Calculated properties

Q: What does DD-PBE0 on HSE06 geometries give for an O_i center in wurtzite gallium(III) nitride (charge -1, spin 1/2, about Cs symmetry, nucleus: Ga with 4 N at 1.83 to 1.97 Å, 1.83 Å from the atom with the most spin) (remark: this charge is never the stable one; the sign means little, as η is near 1)?
A: The ⁶⁹Ga quadrupole coupling constant is -23.3 MHz.